tetragonal U₂Co₂Al [P4/mbm], (100)-oriented surface, thickness t = 3.5 Å by r²SCAN (remark: doubtful) => work function Φ 2.78 eV
Co2Pd6Ni [Fmmm], (100) surface, 5.7 Å film by PBEsol => work function Φ 4.96 eV
WIrCo₂, thin (010)-oriented layer, film thickness ca. 9 Å, Miller–Bravais indices {10-10} in the hexagonal parent, Ru substitution at the outermost Ir positions by HSE06 (remark: doubtful) => work function Φ 4.91 eV
monoclinic Co₅NiAl₆ [P2/m], (100)-oriented surface, thickness t = 18.0 Å by r²SCAN => work function Φ 4.91 eV
InBiO₂, thin (101̄0)-oriented layer, about 9 Å thick, orientation given in the ordered crystal's axes, with gold in place of the outermost bismuth by v2-sregTM => work function Φ 4.12 eV
Ru2Si [Pnma], (010) surface, 6.0 Å film by HSE06 => work function Φ 4.81 eV
AgBrCl, neutral Ag vacancy in a sheet, 36-atom cell by PBEsol => work function Φ 6.47 eV
hexagonal BaZnGa [P6₃/mmc], (112̄0)-oriented surface, thickness t = 6.5 Å by PBEsol => work function Φ 3.02 eV
tetragonal Mg₅Ni [P4/mmm], (110)-oriented surface, thickness t = 8.8 Å by PBEsol => work function Φ 3.74 eV
ordered GeS₀.₂₅Se₀.₅Te₀.₂₅, substitutional phosphorus impurity at the selenium site (P_Se) (site 1 of 2) in a sheet, site fraction 1/8 by PBEsol => work function Φ 4.55 eV
NpB12 [Fm-3m], (001) surface, 3.7 Å film by r²SCAN => work function Φ 5.91 eV
monoclinic Y₂Cr₂C₃ [C2/m], (010)-oriented surface, thickness t = 5.0 Å by PBEsol => work function Φ 3.87 eV
hexagonal CaIn₂ [P6₃/mmc], (112̄0)-oriented surface, thickness t = 4.9 Å by PBEsol => work function Φ 3.74 eV
Hf3N [P6322], (11-20) surface, 5.5 Å film by r²SCAN => work function Φ 3.44 eV
cubic MgPtAs [F4̄3m], (110)-oriented surface, thickness t = 6.4 Å by LDA => work function Φ 4.28 eV
cubic Pd₂AuZn [Fm3̄m], (110)-oriented surface, thickness t = 8.8 Å by r²SCAN => work function Φ 4.97 eV